According to r2SCAN, an extra Co atom in amorphous sp²-bonded BN (Fermi level at mid-gap) (remark: not checked against measurements; the glass is a bond-switching model; no lower charge was tried; the guest binds to a flaw of the glass in some cells) has a preferred charge state of -1 e. At the r2SCAN-D4/SMD//B3LYP-D4 level, Si-O bond breaking by HF2⁻(aq) in SiO2 modeled as a Si(OH)3-OSi(OSiH3)3 cluster (plus 3 explicit H2O, etchant conc. 1 M, proceeding associatively) (remark: this method missed its lab check; the change with temperature is unreliable) shows a log10 of the per-bond transition state theory rate in s⁻¹ at 80 °C in 1 M etchant of 5.1. At the ωB97M-V//r2SCAN+rVV10 level, the etch step *GaCl + *N + HF(g) + H2O(g) → *GaCl-F + *N-H + H2O(g), where F is shared with Ga and Ga (HF splitting its H-F bond over GaCl and N, with H2O as the proton's relay) on GaN(0001) with Cl at three quarters of a monolayer relative to the top Ga layer (starting geometry around one N atom: N-Ga bonds of 1.93, 1.94, 1.95 and 1.98 Å, in a cell of 1.05 nm²) (remark: not checked against measurements; other bonds change too; the polar slab has an unscreened field; the product isn't quite the equation's) shows a reaction energy from the separated reactants to the separated products of 0.64 eV, a reaction energy before product desorption, relative to the separated reactants of -0.31 eV and an energy to desorb the gaseous product of 0.95 eV. At the binary-encounter-Bethe (BEB) theory on G0W0 levels//ωB97X-D3(BJ) level, gaseous Al(OiPr)2 (name: diisopropoxoaluminium) (remark: not checked against measurements) shows a kiz (Maxwellian, Te = 2 eV) of 6.1e-16 m³/s, a kiz (Maxwellian, Te = 3 eV) of 4.7e-15 m³/s, a kiz (Maxwellian, Te = 5 eV) of 3.1e-14 m³/s and a kiz (Maxwellian, Te = 10 eV) of 1.6e-13 m³/s. At the r2SCAN level, a defect pair of a missing O atom and O-site N (V_O–N_O) in monoclinic hafnium(IV) oxide [P21/c, no. 14] (on O bonded to 4 Hf at 2.20 Å on average and O bonded to 4 Hf at 2.20 Å on average, magnetization 1 μB per cell at charge 0 and 0 μB per cell at charge -1, not the lowest-energy form at charge 0) (remark: such energies were too low in their lab check) shows a vertical optical emission energy, conduction band to defect, charge 0 before capture of 0.46 eV and a vertical photoionization energy for electron emission from charge state -1 of 2.25 eV. According to HSE06 on r2SCAN geometries, an O atom (bonded to 2 Ga and 1 Zn; 2.39 Å from the defect) at an O vacancy with one H 2.2 Å away (charge -1; as H on metal; the missing O was bonded to 2 Ga and 1 Zn; the metals nearest to the vacant site are Ga at 1.4 Å, Ga at 1.6 Å, Zn at 2.4 Å, Ga at 2.7 Å and Zn at 3.1 Å) in amorphous gallium zinc oxide with an atomic Ga:Zn ratio of 5:1 (remark: such values missed their lab check; a learned potential made the glass; metals trap two of the electrons) has a nuclear quadrupole coupling constant C_Q of ¹⁷O of 5.91 MHz. According to r2SCAN+rVV10, an N atom (in C4H12NSi; bonded to 2 C and Si, and to Si of the surface) of reacted SiMe3(NMe2) (split into C4H12NSi (on C and Si) and CH3 (on Si)) on bare (11-20) face of 4H-SiC (surface coverage 0.93 nm⁻²) (remark: other products may be lower) has a smallest bonded N–C distance of 1.50 Å, a maximum N–C bond length of 1.51 Å, a N–Si bond length of 1.90 Å, a N–Si bond length to the surface of 1.93 Å and a vertical offset Δz from the highest non-H atom of the pre-adsorption surface of 1.7 Å. According to r2SCAN, an In atom (neighbours O at 2.08, 2.10, 2.12 and 2.15 Å; H at 1.98 Å; nearest metal Zn at 2.82 Å; 1.98 Å from the defect) at an O vacancy holding one H (charge +1; as H on metal; the missing O was bonded to 2 In, 1 Ga and 1 Zn; nearest metals In at 2.0 Å, In at 2.1 Å, Ga at 2.7 Å, Zn at 2.9 Å and Zn at 3.0 Å) in amorphous indium gallium zinc oxide with an atomic ratio of In:Ga:Zn = 3:2:1 (remark: not checked against measurements; a learned potential made the glass; without the cell's charged background, about 0.2 eV higher per unit of positive charge; with the core hole its sign may differ) has an In 1s binding energy shift without final-state effects, relative to the In average in the defect-free film of -0.10 eV and an initial-state contribution to the In 1s binding energy shift, referenced to the same atom with no defect present of -0.04 eV. At the r2SCAN level, an O atom (bonded to 3 In; to 4 In without the defect; 3.94 Å from the defect) at two interstitial H from a split H2 (charge 0; as one H on metal and a hydroxyl; the metals nearest to either H are In at 1.9 Å, In at 2.1 Å, In at 2.6 Å, In at 2.6 Å and In at 3.1 Å) in amorphous In2O3 (remark: not checked against measurements; a learned potential made the glass; includes a lasting rearrangement of the glass; with the core hole its sign may differ) shows an O 1s binding energy shift without final-state effects, relative to the O average in the defect-free film of 0.15 eV and an initial-state contribution to the O 1s binding energy shift, referenced to the same atom with no defect present of -0.33 eV. According to r2SCAN, a Ga atom (bonded to 5 O at 1.90 to 2.04 Å) in amorphous In-Ga oxide (In:Ga = 1:1) (defect-free, quenched sample 5) (remark: such values missed their lab check; a learned potential made the glass) has a ⁷¹Ga C_Q of 14.3 MHz and an asymmetry parameter η of the electric field gradient tensor of 0.18. According to RPBE//rev-vdW-DF2, the reaction SiH4* → SiH3* + H* on Ni/Si-terminated NiSi(111) precovered with 6.9 Cl per nm² (1.16 nm² cell) (remark: it binds differently on the clean surface; the clean surface's value is doubtful) has a transition-state energy relative to that on the clean surface, both referenced to the gas phase of 0.57 eV. According to r2SCAN on HSE06 geometries, a defect pair of a missing N atom and B-site Be (V_N–Be_B) in hexagonal boron nitride (at the measured lattice, charge -1, spin 1/2, about C2v symmetry, nucleus: B with 2 N at 1.47 to 1.52 Å, with the most spin, mean of 2 alike) (remark: in a test radical the isotropic part was over 25% off the all-electron value) has an isotropic hyperfine parameter a for ¹¹B of 33.8 MHz and an A_dip(¹¹B) (A∥ = A_iso + 2A_dip) of 18.6 MHz. According to r2SCAN ΔSCF on HSE06 geometries, a Si atom (bonded to 3 O at 1.66 to 1.70 Å and 1 Zr at 2.88 Å; 1.4 Å from the defect's centre; 0.9 Å into the amorphous SiO2 from the interface) at an O vacancy (charge 0; 0.3 Å into the amorphous ZrO2 from the interface) in a stack of amorphous ZrO2/amorphous SiO2 heterostructure (remark: atoms' shifts narrowly missed their lab check; one small model of the interface; the frozen core made Si's shifts 12% too large in test molecules) has a Si 2p core-level shift relative to the same atom in the defect-free structure of -1.45 eV. According to DD-PBE0 on HSE06 geometries, Zr-site Tc (Tc_Zr) in monoclinic zirconium(IV) oxide [P21/c, no. 14] (net charge -3, spin quantum number 1, approx. C1 local symmetry) (remark: this charge is never the stable one; the ground state is unsure) has a total spin-up minus spin-down population of the O atoms of 0.29 electrons, a total spin-up minus spin-down population of the Tc atoms of 1.84 electrons and a total spin-up minus spin-down population of the Zr atoms of -0.13 electrons. According to RPBE//rev-vdW-DF2, CH2(ad) → CH(ad) + H(ad) on Al/Rh-terminated RhAl(110) precovered with Al(CH3) at 5.9 × 10¹⁴ cm⁻² (in-plane cell area 1.01 nm²) (remark: the surface itself rearranges; only an estimate, as no saddle converged) has a transition-state energy relative to the adsorbed reactant of 1.54 eV and a transition-state energy relative to that on the clean surface, both referenced to the gas phase of 1.65 eV. At the rev-vdW-DF2 level, the reaction WCl5(g) + 5/2 CH3CH2OH(g) → W(s) + 5/2 CH3CHO(g) + 5 HCl(g) (remark: this method missed its lab check, putting depositions too far uphill) shows a ΔE_elec of reaction of 2.91 eV, a free energy change of the reaction at 200 °C, 1 bar of each gas of -0.37 eV, a free energy change of the reaction at 300 °C, 1 bar of each gas of -0.91 eV and a free energy change of the reaction at 400 °C, 1 bar of each gas of -1.46 eV.